When W at the Σ9 (221)[1-10] symmetric tilt grain boundary in fcc Ir (substituting on the most open Ir site, one solute atom per 0.89 nm²) is calculated with DFT (r2SCAN) (remark: this method missed its lab check), the segregation energy from a substitutional site in bulk Ir (negative if bound) is 0.18 eV.